First-principles data

We ran HSE on a substitutional As impurity at the N site in beta-Si3N4 (charge +1, spin 1/2, on the N site with 3 Si at a mean 1.73 Å, about C3h symmetry, nucleus: N with 3 Si at 1.71 to 1.74 Å, 3.01 Å from the atom with the most spin, mean of 6 alike) (remark: this charge is never the stable one) and found that its isotropic ¹⁴N hyperfine coupling a is 2.16 MHz, its axial ¹⁴N hyperfine coupling b (A∥ = a + 2b) is 0.76 MHz, its quadrupole coupling eQVzz/h of ¹⁴N is -2.18 MHz, its field-gradient asymmetry η is 0.30, its net spin on the atom (in its Voronoi cell) is 0.013 electrons and its net s spin on the atom (in its PAW sphere) is 0.001 electrons.